HSE06 on r2SCAN geometries run on amorphous In-Zn oxide (In:Zn = 1:2), In atom (bonded to 6 O; 3.66 Å from the defect) at an O vacancy (charge 0; the missing O was bonded to 4 Zn; nearest metals Zn at 1.6 Å, Zn at 1.7 Å, Zn at 1.8 Å, Zn at 2.4 Å and Zn at 3.4 Å) (remark: such values missed their lab check, which had only other elements; a learned potential made the glass; the sign means little, as η is near 1) finished: quadrupole coupling C_Q of ¹¹⁵In = -237 MHz
DFT-r2SCAN run on non-crystalline In–Ga–Zn oxide with [In]:[Ga]:[Zn] = 1:2:1, In atom (bonded to 6 O; 3.86 Å from the defect) at an O vacancy (charge +2; the missing O was bonded to 1 In and 2 Ga; nearest metals In at 2.4 Å, Ga at 2.4 Å, Zn at 2.7 Å, Zn at 2.8 Å and Zn at 3.0 Å) (remark: such values missed their lab check, which had only other elements; a learned potential made the glass) finished: quadrupole coupling C_Q of ¹¹⁵In = 145 MHz, field-gradient asymmetry η = 0.57